Ru(101̄0) (clean surface), reaction [C5H14NSi]* + Ru(EtCp)2 → EtCp* + [C5H14NSi]Ru(EtCp)* (Ru(EtCp)2 = bis(ethylcyclopentadienyl)ruthenium) at a full inhibitor layer of (dimethylamino)trimethylsilane (bound by SiMe3(NMe2) → SiC5H14N* + ½ H2; 2.2 per nm²), 0.92 nm² cell, gas at 10 Pa
functional: transition-state theory on r2SCAN+rVV10
remark: not checked against measurements; from a constrained structure, not a true saddle; its electronic state is in doubt; r2SCAN+rVV10's magnetism here may be an artefact; with estimated vibrations
base-10 logarithm of the Arrhenius A factor for reaction from the adsorbed precursor state in s⁻¹ at 250 °C: 13.6
log10 of the surface reaction rate constant relative to the adsorbed state, k in s⁻¹, T = 250 °C: -30.1

Cu(111) (clean surface), reaction Hf(NMe2)4 → C8H23HfN4* + H* (by C-H scission; Hf(NMe2)4 = tetrakis(dimethylamido)hafnium) at a full inhibitor layer of octylphosphonic acid (bound by OctPO3H2 → PC8H18O3* + ½ H2; 5.4 per nm²), less one molecule per cell,, 1.48 nm² cell, gas at 10 Pa
functional: transition-state theory on r2SCAN+rVV10
remark: not checked against measurements; from a constrained structure, not a true saddle; the inhibitors move aside, over an unknown barrier; the reference layer relaxed to a lower form; with estimated vibrations
base-10 logarithm of the Arrhenius A factor for reaction from the adsorbed precursor state in s⁻¹ at 250 °C: 9.9
log10 of the surface reaction rate constant relative to the adsorbed state, k in s⁻¹, T = 250 °C: -34.1

α-cristobalite SiO2(101) with 4.9 Si-H per nm², reaction Si-H* + Hf(MeCp)2Me(OMe) → Si-Hf(MeCp)2(OMe)* + CH4 (Hf(MeCp)2Me(OMe) = methoxo(methyl)bis(methylcyclopentadienyl)hafnium), 1.63 nm² cell, gas at 10 Pa
functional: transition-state theory on r2SCAN+rVV10
remark: this method missed its lab check on sticking probabilities; with estimated vibrations
base-10 logarithm of the Arrhenius A factor for reaction from the adsorbed precursor state in s⁻¹ at 250 °C: 10.0
log10 of the surface reaction rate constant relative to the adsorbed state, k in s⁻¹, T = 250 °C: -6.5

bare TiN(100), reaction Ru(tmm)(CO)3 → Ru(tmm)(CO)2* + CO* (Ru(tmm)(CO)3 = tricarbonyl(trimethylenemethane)ruthenium) at a full inhibitor layer of 1,2-ethanedithiol (bound by ethanedithiol → C2H5S2* + ½ H2; 3.4 per nm²), 1.78 nm² cell, gas at 10 Pa
functional: transition-state theory on r2SCAN+rVV10
remark: not checked against measurements; an unconfirmed saddle; its electronic state is in doubt; the reference layer relaxed to a lower form; with estimated vibrations
base-10 logarithm of the Arrhenius A factor for reaction from the adsorbed precursor state in s⁻¹ at 250 °C: 11.3
log10 of the surface reaction rate constant relative to the adsorbed state, k in s⁻¹, T = 250 °C: -5.0

a-HfO₂ with a surface OH coverage of 6.7 per nm², reaction HfCl4 → HfCl3* + Cl* at a full inhibitor layer of pinacolborane (bound by HBpin + H* → BC6H12O2* + H2; 3.3 per nm²), less one molecule per cell,, 1.19 nm² cell, gas at 10 Pa
functional: transition-state theory on r2SCAN+rVV10
remark: not checked against measurements; from a constrained structure, not a true saddle; one patch of a glass that a learned potential made; the top may be a constrained point on the way into the layer; with estimated vibrations
base-10 logarithm of the Arrhenius A factor for reaction from the adsorbed precursor state in s⁻¹ at 250 °C: 12.5
log10 of the surface reaction rate constant relative to the adsorbed state, k in s⁻¹, T = 250 °C: 12.8

W(110) (clean surface), reaction [C8H17S]* + HfCl4 → Cl* + [C8H17S]HfCl3* at a full inhibitor layer of 1-octanethiol (bound by OctSH → C8H17S* + ½ H2; 6.1 per nm²), less one molecule per cell,, 1.48 nm² cell, gas at 10 Pa
functional: transition-state theory on r2SCAN+rVV10
remark: not checked against measurements; from a constrained structure, not a true saddle; the top may be a constrained point on the way into the layer; with estimated vibrations
base-10 logarithm of the Arrhenius A factor for reaction from the adsorbed precursor state in s⁻¹ at 250 °C: 12.1
log10 of the surface reaction rate constant relative to the adsorbed state, k in s⁻¹, T = 250 °C: -2.4

Mo(110) (clean surface), reaction [C4H9S]* + InCp → C5H5* + [C4H9S]In (InCp = (cyclopentadienyl)indium) at a full inhibitor layer of butanethiol (bound by BuSH → C4H9S* + ½ H2; 5.9 per nm²), less one molecule per cell,, 1.54 nm² cell, gas at 10 Pa
functional: transition-state theory on r2SCAN+rVV10
remark: not checked against measurements; from a constrained structure, not a true saddle; with estimated vibrations
base-10 logarithm of the Arrhenius A factor for reaction from the adsorbed precursor state in s⁻¹ at 250 °C: 12.1
log10 of the surface reaction rate constant relative to the adsorbed state, k in s⁻¹, T = 250 °C: 9.6

amorphous MoO3 with 4.1 OH per nm² (a model of molybdenum's native oxide), reaction C6H11O* + H2 → C6H12O + H* at a full inhibitor layer of 3-hexyne (bound by hexyne + H* → C6H11*; 2.7 per nm²), 1.46 nm² cell, gas at 10 Pa
functional: transition-state theory on r2SCAN+rVV10
remark: this method missed its lab check on layers' densities and losses; one patch of a glass that a learned potential made; with estimated vibrations
base-10 logarithm of the Arrhenius A factor for reaction from the adsorbed precursor state in s⁻¹ at 250 °C: 12.3
log10 of the surface reaction rate constant relative to the adsorbed state, k in s⁻¹, T = 250 °C: -9.0